Simulation summary

With DFT (r2SCAN), we obtain for Ba2ZnGa2 (C2/m) an optical reflectivity R at 450 nm of 53 %, an optical reflectivity R at 550 nm of 49 %, an optical reflectivity R at 633 nm of 47 % and an optical reflectivity R at 650 nm of 47 %.
Calculations on Au2NiPd (P4/mmm, tetragonal) with DFT (r2SCAN) yield an optical reflectivity R at 450 nm of 55 %, an optical reflectivity R at 550 nm of 62 %, an optical reflectivity R at 633 nm of 66 % and an optical reflectivity R at 650 nm of 67 %.
With r2SCAN+rVV10, we obtain for BaTaP (P4/nmm) an optical reflectivity R at 450 nm of 40 %, an optical reflectivity R at 550 nm of 35 %, an optical reflectivity R at 633 nm of 32 % and an optical reflectivity R at 650 nm of 32 %.
With DFT (r2SCAN), we obtain for Al2Pd8Zr (Immm, orthorhombic) an optical reflectivity R at 450 nm of 57 %, an optical reflectivity R at 550 nm of 51 %, an optical reflectivity R at 633 nm of 56 % and an optical reflectivity R at 650 nm of 56 %.
With DFT (r2SCAN), we obtain for Ni4Sn2Y (I4/mcm, tetragonal) an optical reflectivity R at 450 nm of 42 %, an optical reflectivity R at 550 nm of 46 %, an optical reflectivity R at 633 nm of 49 % and an optical reflectivity R at 650 nm of 51 %.
With DFT (r2SCAN), we obtain for IrB3 (P-6m2) an optical reflectivity R at 450 nm of 24 %, an optical reflectivity R at 550 nm of 39 %, an optical reflectivity R at 633 nm of 43 % and an optical reflectivity R at 650 nm of 44 %.
Calculations on Ni5SeZn (P4/mmm, tetragonal) with DFT (r2SCAN) yield an optical reflectivity R at 450 nm of 56 %, an optical reflectivity R at 550 nm of 66 %, an optical reflectivity R at 633 nm of 69 % and an optical reflectivity R at 650 nm of 69 %.
Calculations on Al2Ir2Sc (P4/mbm, tetragonal) with DFT (r2SCAN) yield an optical reflectivity R at 450 nm of 47 %, an optical reflectivity R at 550 nm of 50 %, an optical reflectivity R at 633 nm of 52 % and an optical reflectivity R at 650 nm of 54 %.